Computed values

Within r2SCAN meta-GGA, K$_{2}$PbGe$_{2}$Te$_{4}$ in C2/m, No. 12 is found to have a density of 5.157 g/cm³, a mean distance to the nearest neighbour of 2.976 Å, a lattice constant a of 17.93 Å, a lattice constant b of 4.251 Å, a lattice constant c of 9.028 Å and a β of the conventional cell of 118.2 °.

Within r2SCAN+D3(BJ), HfMoPtS6 in P3m1 is found to have a density of 6.236 g/cm³, a mean distance to the nearest neighbour of 2.445 Å, a lattice constant a of 3.478 Å, a lattice constant c of 16.82 Å and a mean distance from the Mo site to its 6 nearest neighbours of 2.459 Å.

LaMg2Si2 in P-3m1 was studied in r2SCAN meta-GGA, where its density equals 3.277 g/cm³, its mean distance to the nearest neighbour equals 2.796 Å, its lattice constant a equals 4.449 Å, its lattice constant c equals 7.202 Å and its mean distance from the Mg site to its 4 nearest neighbours equals 2.728 Å.

Within DFT (PBEsol), K$_{2}$NaSmCl$_{6}$ in Fm$\bar{3}$m, No. 225 is found to have a density of 2.572 g/cm³, a mean distance to the nearest neighbour of 2.869 Å, a lattice constant a of 10.62 Å and a mean distance from the K site to its 12 nearest neighbours of 3.756 Å.